Calculated properties

C2H6MgO6 [Pbca] by r²SCAN+rVV10 → electron band mass 4.50 m₀
monoclinic Li₃NbO₄ (trilithium niobate) [#13] by DFT-r2SCAN → electron band mass 2.00 m₀
changchengite (IrBiS) by DFT-r2SCAN → electron band mass 0.46 m₀
cubic NiGdSb [#216] by DFT-r2SCAN → electron band mass 0.69 m₀